Calculated properties

Sr4As2HBr (R-3m) by r2SCAN meta-GGA → effective mass of electrons 0.70 m₀
Y2Sr2O5 (C2/m) by DFT (PBEsol) (remark: doubtful: two programs disagree under PBEsol) → effective mass of electrons 0.42 m₀